{"compound": "amorphous oxide with a metal composition of In:Ga:Zn = 2:1:3", "system": "O atom (bonded to 1 In, 1 Ga and 1 Zn; to 2 In, 1 Ga and 1 Zn without the defect; 2.83 Å from the defect) at an O vacancy (charge +2; the missing O was bonded to 1 Ga and 3 Zn; nearest metals Zn at 2.3 Å, Zn at 2.4 Å, Zn at 2.6 Å, Ga at 3.0 Å and Zn at 3.4 Å)", "method": "HSE06 on r2SCAN geometries", "remark": "such values missed their lab check; a learned potential made the glass", "¹⁷O NMR quadrupolar coupling parameter C_Q [MHz]": 5.44}
{"compound": "amorphous oxide of In and Ga in the atomic ratio 1:2", "system": "O atom (of a hydroxyl; neighbours Ga at 2.09 Å (which has 5 O), In at 2.23 Å (5 O), In at 2.35 Å (6 O); H at 1.007 Å; 1.01 Å from the defect) at interstitial H (charge +1; as a hydroxyl; nearest metals Ga at 2.3 Å, In at 2.4 Å, In at 2.6 Å, Ga at 2.7 Å and In at 2.9 Å)", "method": "r2SCAN", "remark": "such values missed their lab check; a learned potential made the glass; the sign means little, as η is near 1", "¹⁷O NMR quadrupolar coupling parameter C_Q [MHz]": -2.96, "asymmetry parameter η of the electric field gradient tensor": 0.91}
{"compound": "amorphous oxide of In and Zn in the atomic ratio 1:2", "system": "O atom (bonded to 2 In and 1 Zn; 3.03 Å from the defect) at interstitial H (charge -1; as a hydroxyl; nearest metals Zn at 2.4 Å, In at 2.5 Å, Zn at 2.6 Å, In at 2.7 Å and Zn at 2.7 Å)", "method": "LAK on r2SCAN geometries", "remark": "such values missed their lab check; a learned potential made the glass; it may ionize in a larger cell; metals trap two of the electrons, and in HSE06 such forms are almost never as stable as charge +1", "¹⁷O NMR quadrupolar coupling parameter C_Q [MHz]": 2.53}
{"compound": "amorphous oxide of In and Ga in the atomic ratio 3:1", "system": "O atom (bonded to 2 In and 1 Ga at 1.85 to 2.33 Å), defect-free, quenched sample 7", "method": "LAK on r2SCAN geometries", "remark": "such values missed their lab check; a learned potential made the glass", "¹⁷O NMR quadrupolar coupling parameter C_Q [MHz]": 5.01}
{"compound": "amorphous oxide of Ga and Zn in the atomic ratio 2:1", "system": "O atom (bonded to 2 Ga and 1 Zn; 3.22 Å from the defect) at interstitial H (charge -1; as a hydroxyl; nearest metals Ga at 2.5 Å, Zn at 2.5 Å, Ga at 2.5 Å, Ga at 2.7 Å and Ga at 2.8 Å)", "method": "r2SCAN", "remark": "such values missed their lab check; a learned potential made the glass; metals trap two of the electrons", "¹⁷O NMR quadrupolar coupling parameter C_Q [MHz]": 5.44, "asymmetry parameter η of the electric field gradient tensor": 0.10}
{"compound": "amorphous oxide of In and Ga in the atomic ratio 2:1", "system": "O atom (bonded to 1 In and 3 Ga; 2.90 Å from the defect) at an O vacancy holding one H (charge +1; as H on metal; the missing O was bonded to 2 In and 2 Ga; nearest metals Ga at 1.8 Å, In at 2.2 Å, Ga at 2.3 Å, In at 2.4 Å and Ga at 3.4 Å)", "method": "HSE06 on r2SCAN geometries", "remark": "such values missed their lab check; a learned potential made the glass; the structure isn't a minimum in HSE06", "¹⁷O NMR quadrupolar coupling parameter C_Q [MHz]": 5.16}
{"compound": "non-crystalline Ga2O3", "system": "O atom (bonded to 3 Ga at 1.84 to 2.04 Å), defect-free, quenched sample 5", "method": "r2SCAN with semicore states", "remark": "such values missed their lab check; a learned potential made the glass", "¹⁷O NMR quadrupolar coupling parameter C_Q [MHz]": 5.66}
{"compound": "amorphous Ga-Zn oxide (Ga:Zn = 1:2)", "system": "O atom (bonded to 4 Zn; 3.41 Å from the defect) at an O vacancy (charge 0; the missing O was bonded to 1 Ga and 3 Zn; nearest metals Zn at 1.4 Å, Ga at 1.7 Å, Zn at 1.9 Å, Zn at 2.4 Å and Zn at 3.4 Å)", "method": "r2SCAN", "remark": "such values missed their lab check; a learned potential made the glass", "¹⁷O NMR quadrupolar coupling parameter C_Q [MHz]": 3.88, "asymmetry parameter η of the electric field gradient tensor": 0.48}
{"compound": "amorphous oxide with a metal composition of In:Ga:Zn = 1:3:2", "system": "O atom (bonded to 1 Ga and 2 Zn; 1.63 Å from the defect) at interstitial H (charge +1; as a hydroxyl; nearest metals Ga at 2.3 Å, Zn at 2.4 Å, Zn at 2.5 Å, Zn at 2.7 Å and Ga at 2.9 Å)", "method": "HSE06 on r2SCAN geometries", "remark": "such values missed their lab check; a learned potential made the glass; includes a lasting rearrangement of the glass", "¹⁷O NMR quadrupolar coupling parameter C_Q [MHz]": 4.07}
{"compound": "amorphous oxide with a metal composition of In:Ga:Zn = 3:1:1", "system": "O atom (bonded to 4 In; 3.92 Å from the defect) at an O vacancy holding two H (charge +2; as one H on metal and a hydroxyl; the missing O was bonded to 2 In and 1 Ga; nearest metals Ga at 1.7 Å, In at 2.3 Å, In at 2.9 Å, In at 3.3 Å and Zn at 3.4 Å)", "method": "HSE06 on r2SCAN geometries", "remark": "such values missed their lab check; a learned potential made the glass; includes a lasting rearrangement of the glass", "¹⁷O NMR quadrupolar coupling parameter C_Q [MHz]": -1.99}
{"compound": "amorphous oxide of In and Zn in the atomic ratio 2:1", "system": "O atom (bonded to 4 Zn at 1.89 to 2.03 Å), defect-free, quenched sample 6", "method": "LAK on r2SCAN geometries", "remark": "such values missed their lab check; a learned potential made the glass", "¹⁷O NMR quadrupolar coupling parameter C_Q [MHz]": 3.11}
{"compound": "amorphous oxide of In and Zn in the atomic ratio 1:3", "system": "O atom (bonded to 2 In and 2 Zn at 1.89 to 2.19 Å), defect-free, quenched sample 6", "method": "LAK on r2SCAN geometries", "remark": "such values missed their lab check; a learned potential made the glass", "¹⁷O NMR quadrupolar coupling parameter C_Q [MHz]": 0.64}